DFT results

At the r2SCAN+rVV10 level, La-doped m-ZrO$_2$ (space group P21/c), 6.25 cat.% La, with 1.56% compensating and 3.12% uncompensated vacancies on the O sites (no applied stress, one SQS realization with cell contents Zr$_{30}$La$_2$O$_{61}$) (remark: not checked against measurements) shows a shortest edge of the pseudocubic cell of 5.134 Å, a middle edge of the pseudocubic cell of 5.265 Å and a longest edge of the pseudocubic cell of 5.284 Å.